DFT results

crystal & space group & case & theory & remark & result \\
\hline
interfacial S at coincident Rh(111)/Ti(0001) & - & A = 1.00 nm² per solute, coincidence lattice of 16:13 surface meshes, azimuthal rotation 13.9°, Ti strained by 1.6% and 1.6% & r2SCAN & this method missed its lab check; an idealized interface, with no sites tried inside the Ti; a lower, rearranged form isn't counted; the conductor would break within itself first & Rice-Wang change in work of separation per solute atom, solute on the Rh fracture surface (negative if embrittling) -2.31 eV; areal change in interface separation energy caused by the solute, solute left on the Rh surface -0.37 J/m2 \\
amorphous InGaZnO4 (cooled at 270 K/ps) & - & O atom (neighbours Zn at 2.00 Å (which has 4 O), Ga at 2.00 Å (5 O), In at 2.12 Å (6 O), Zn at 2.22 Å (4 O)), defect-free, quenched sample 4, rearranged to a lower form, 1 eV broadening, energy scale calibrated to ZnO's measured peak & r2SCAN with half a core hole & such values missed their lab check; a learned potential made the glass & photon energy at which the O K-edge absorption cross section first reaches 0.25 Mb 531.62 eV; E$_{centroid}$ (O K-edge XAS, 528–548 eV) 538.70 eV; 1st peak energy in O K-XANES (of 2 peaks) 534.9 eV; energy position of oxygen K-edge XANES peak 2 of 2 539.6 eV \\
Hf1 O4 Zr1 & Pc, #7 & $\mathrm{V_{Hf}}$, polar orthorhombic phase, Hf and Zr in alternate (001) planes, charge -3, spin 1/2, about C1 symmetry, nucleus: Zr with 7 O at 2.00 to 2.31 Å, 2.14 Å from the atom with the most spin & PBEsol on HSE06 geometries & this charge is never the stable one; the isotropic part lacks core polarization & b(⁹¹Zr) (axial hf coupling, A∥ = a + 2b) -0.82 MHz \\
L12 LaPd$_{3}$ & Pm$\bar{3}$m, #221 & r2SCAN-optimized geometry & HSE06 + Boltzmann transport with a constant mean free path & the same calculation in r2SCAN missed its lab check & ordinary Hall coefficient for ω$_{cτ}$ ≪ 1 at 295 K (R$_{H}$ < 0 for electrons) 1.24 ×10⁻¹⁰ m³/C \\
amorphous Al$_{2}$O$_{3}$ with 7.2 OH per 100 Å² of surface & - & reaction [C4H9O3P]H* + Hf(NMe2)4 → [C4H9O3P]Hf(NMe2)3* + HNMe2 (Hf(NMe2)4 = tetrakis(dimethylamido)hafnium) at a full inhibitor layer of butylphosphonic acid (bound by BuPO3H2 + OH* → PC4H10O3* + H2O; 5.4 per nm²), lateral cell area 1.11 nm², under 10 Pa of gas & transition-state theory on optB88-vdW//r2SCAN+rVV10 & not checked against measurements; a chelated product may be lower; a product has no bond to the surface, and might desorb; from a constrained structure, not a true saddle; one patch of a glass that a learned potential made; other bonds change too; the reference layer relaxed to a lower form; the slab has a lower form; the top may be a constrained point on the way into the layer; with estimated vibrations & log k$_{b}$ (base 10, backward reaction, s⁻¹) at 250 °C -0.3 \\
nitrogen-on-oxygen substitutional defect in amorphous indium-gallium-zinc oxide (In:Ga:Zn molar ratio of 5:1:6) & - & charge -1, as a nitride ion, with N bonded to Zn at 1.90 Å, Zn at 1.94 Å, Zn at 1.97 Å, In at 2.10 Å & r2SCAN & a learned potential made the glass & highest harmonic wavenumber of the defect with the host atoms frozen 660 1/cm; AIM charge q(N) of that atom -1.50 e \\
*IrH(PF$_{3}$)$_{4}$ → *Ir(PF$_{3}$)$_{4}$ + *H over Ir(111) & - & - & optB88-vdW//rev-vdW-DF2 & this method puts whole depositions too far uphill & reaction energy at infinite separation of the adsorbed species -0.82 eV \\
H-terminated Si(111) (one H per top Si atom) with 1.7 HCl per nm² adsorbed & - & periodic surface cell, 1.15 nm² in area & rev-vdW-DF2//r2SCAN+rVV10 & a rebuilt layer, which a real surface needn't reach; r2SCAN+rVV10 missed its lab check on level shifts & change in the vacuum level from the unmodified surface, with potentials aligned deep in the slab 0.45 eV \\
oxygen vacancy with incorporated sulfur near the interface between amorphous Al$_{2}$O$_{3}$ and the amorphous InGaZnO$_{4}$ beneath it & - & distance from interface 1 into the amorphous Al$_{2}$O$_{3}$: 5.1 Å & r2SCAN & one site in one model; a metastable level in HSE06; the same calculation in HSE06 missed its lab check & defect level (+2/+1) above E$_{V}$ of a-InGaZnO$_{4}$ 1.44 eV; defect level (+1/0) above E$_{V}$ of a-InGaZnO$_{4}$ 0.49 eV \\
Cu5/MoS$_{2}$ monolayer, freestanding, with 1 in 16 top S atoms vacant & - & lowest-energy isomer identified, without surface reaction & PBEsol & the same calculation in r2SCAN+rVV10 missed its lab check; each separated part has a vacancy of its own & cluster binding energy per atom vs. separated adatoms on the surface (positive = bound) -0.28 eV; detachment energy of one atom to an isolated adatom -0.62 eV; energy to split into supported clusters of 3 and 2 atoms 0.13 eV \\
Ba1 Ru3 Sn6 & Cmcm, #63 & relaxed using the r2SCAN functional, c the shortest axis and b the longest & PBEsol & - & specific Sharvin conductance, (001) plane 0.319 ×10¹⁵ S/m²; specific Sharvin conductance, (100) plane 0.189 ×10¹⁵ S/m²; specific Sharvin conductance, (010) plane 0.0621 ×10¹⁵ S/m²; specific Sharvin conductance, (110) plane 0.182 ×10¹⁵ S/m²; specific Sharvin conductance, (101) plane 0.301 ×10¹⁵ S/m²; specific Sharvin conductance, (011) plane 0.315 ×10¹⁵ S/m² \\
the gas-phase dissociative ionization e⁻ + Ir(PF3)4 → Ir(PF3)3 + PF3⁺ + 2 e⁻ & - & - & r2SCAN-D4//ωB97X-D3(BJ) & not checked against measurements & thermodynamic threshold energy at 0 K 12.92 eV \\
clean Ru(0001) & - & F atom (bonded to 2 Ru of the surface) of reacted NF3 (split into N (on Ru) and 3 × F (on Ru)), θ = 0.99 nm⁻² & PBEsol ΔSCF on r2SCAN+rVV10 geometries & not checked against measurements; other products may be lower & ΔBE(F 1s) vs. F bonded to N in NF$_{3}$(g) (adsorbate-free surface work function Φ added) -6.65 eV \\
*CH$_{3}$C(N)NCH$_{2}$O → *CH$_{3}$C(N)NCHO + *H over Cu(111) & - & - & harmonic transition-state theory on r2SCAN+rVV10//rev-vdW-DF2 & the same calculation in rev-vdW-DF2 missed its lab check on barriers & decadic logarithm of the forward rate coefficient in s⁻¹ at 200 °C 6.2; decadic logarithm of the forward rate coefficient in s⁻¹ at 300 °C 7.4; decadic logarithm of the forward rate coefficient in s⁻¹ at 400 °C 8.3; log10(k$_{rev}$/s⁻¹) at 300 °C, per site at unit coverages 2.4 \\
vacancy of Ba paired with a vacancy of O at the 180° domain wall on (100) in tetragonal BaTiO3 & - & with a and b clamped to SrTiO3, charge 0, defect at (0, 0, 0) and (-0.5, -0.5, 0) of the non-polar parent's cell, one defect per 65 Å² of wall & PBEsol on r2SCAN+rVV10 geometries & not checked against measurements; the defect partly reverses its neighbours & domain-wall binding energy of the defect (positive = bound) 0.055 eV; absolute difference in defect energy between the two domains 0.000 eV \\
a free-standing (100) film of 6 cation layers cut from monoclinic (P21/c) HfO2 & - & with 1 × (O replaced by 2 Cl) on each face per 27 Å² cell & r2SCAN+rVV10 & not checked against measurements & ⟨M–O⟩ bond length of 4-coordinated surface O atoms 2.20 Å; average q$_{Bader}$ of surface O bound to 4 cations -1.36 e \\